| crystal | functional | remark | result |
|---|---|---|---|
| gas-phase conversion of SiHI(CH3)2 to SiHI2CH3 via protonolysis by HI with release of CH4 | CCSD(T)//ωB97X-D3(BJ) | the same calculation in ωB97M-V missed its lab check on activation energies; its basis overbinds saddles with such heavy atoms, so the barrier is probably too low | singlet TS enthalpy relative to isolated reactants (T = 298 K) 161.3 kJ/mol |
| gas-phase conversion of MoCl5 to Mo(CH3CH2O)Cl4 via protonolysis by CH3CH2OH with release of HCl | PBE0-D3(BJ)//ωB97X-D3(BJ) | the same calculation in ωB97M-V missed its lab check on activation energies | enthalpy barrier at 298 K with respect to the free reactants on the doublet potential energy surface -9.7 kJ/mol |